Computed values

Compound & System & Functional & Remark & Adiabatic ionization energy [eV] \\
\hline
gaseous RuF4 & name: ruthenium tetrafluoride & r²SCAN-D4//ωB97X-D3(BJ) & not checked against measurements; a ground state's spin is unsure & 11.40 \\
gaseous GaMe(NMe2)2 & name: bis(dimethylamido)(methyl)gallium & r²SCAN-D4//ωB97X-D3(BJ) & not checked against measurements & 6.99 \\
gaseous CF3OCH2 & - & ωB97M-V//ωB97X-D3(BJ) & not checked against measurements & 8.04 \\
gaseous Os(OH)2 & name: dihydroxoosmium & B2GP-PLYP-D3(BJ)//ωB97X-D3(BJ) & not checked against measurements; a ground state's spin is unsure & 7.96 \\